MnBi2Se2Te2 [No. 160] was studied in PBE+D3(BJ), where its largest spin moment on one atom equals 4.210 μB.
The (11-20) surface of MnNiSeTe [P3m1] (5.8 Å film) was studied in PBEsol, where its largest spin moment on one atom equals 3.717 μB.
Within PBE, a sheet of CrOCl is found to have a largest spin moment on one atom of 3.064 μB.
A neutral vacant manganese site in a sheet of H2MnO2 (35-atom supercell) was studied in PBEsol (remark: not the ground state; doubtful), where its largest spin moment on one atom equals 4.479 μB.
A neutral Sb vacancy (site 1 of 2) in Al7P3As2Sb2 [R3m] (56-atom cell) was studied in SCAN, where its largest spin moment on one atom equals 0.073 μB.
A neutral W-on-Zn antisite in Ba2ZnWO6 [Fm-3m] (40-atom cell) was studied in PBEsol (remark: doubtful: two programs disagree under PBEsol), where its largest spin moment on one atom equals 0.950 μB.
Within LAK, MnO (manganese(II) oxide) [No. 166] is found to have a largest spin moment on one atom of 4.450 μB. As measured, it has an ordered moment of 4.7 μB (NaCl type, rhombohedrally distorted, for Mn).
Within r2SCAN, phosphorus at the selenium position (2-fold site) in Ba3SrH6N2Se12 [No. 174] (1-in-12 replacement) (remark: doubtful) is found to have a largest spin moment on one atom of 0.170 μB.
Within rev-vdW-DF2, cadmium manganese chloride (CdMnCl4) [No. 12] is found to have a largest spin moment on one atom of 4.435 μB.
Within mBJ, a neutral vacant germanium site (site 2 of 7) in Ge7Si [No. 156] (32-atom supercell) is found to have a largest spin moment on one atom of 0.000 μB.
Within r2SCAN, Ta substituting for Ti (site 1 of 2) in HfTi3O8 [P2/m] (1 in 6) is found to have a largest spin moment on one atom of 0.213 μB.
The (100) face of LiCoPO4 (lithium cobalt phosphate) [No. 82] (9.5 Å thick) was studied in WC, where its largest spin moment on one atom equals 2.592 μB.